Computed values

Be/Sn co-substituted wurtzite AlN with cation-site fractions of 4.17% Be and 4.17% Sn, no applied stress, one SQS realization with cell contents Al44Be2Sn2N48 by r²SCAN (remark: the same calculation in r2SCAN+rVV10 missed its lab check) => electromechanical coupling coefficient k_t² 6.2 %
Mg/Si co-substituted wurtzite AlN with cation-site fractions of 16.7% Mg and 16.7% Si, (0001) film, +2% biaxial strain, one Al32Mg8Si8N48 SQS by r2SCAN+rVV10 (remark: this method missed its lab check) => electromechanical coupling coefficient k_t² 12.0 %
Be/Ge co-substituted wurtzite AlN with cation-site fractions of 4.17% Be and 4.17% Ge, no applied stress, one SQS realization with cell contents Al44Be2Ge2N48 by PBEsol (remark: the same calculation in r2SCAN+rVV10 missed its lab check) => electromechanical coupling coefficient k_t² 6.9 %
lanthanum-doped wurtzite GaN (33.3% of cation sites), (0001) film, -2% biaxial strain, one Ga32La16N48 SQS by r²SCAN (remark: not checked against measurements; functionals disagree widely) => electromechanical coupling coefficient k_t² 0.1 %